Task: estimate the HSE06 result for Ba2SrB2O6 (No. 166).
Answer: calculated band gap 5.22 eV